Simulation summary

Formula, Space group, Method, Surface energy [J/m2]
LiHf2N3 (010) surface, Cmcm, DFT (r2SCAN), 1.42
Zr3ZnGa3 (113) surface, Cmcm, DFT (r2SCAN), 1.62
NbV2 (111) surface, Fd-3m, DFT (r2SCAN), 2.73
LiCrSi2O6 pyroxene (100) surface, C2/c, r2SCAN+U, 1.36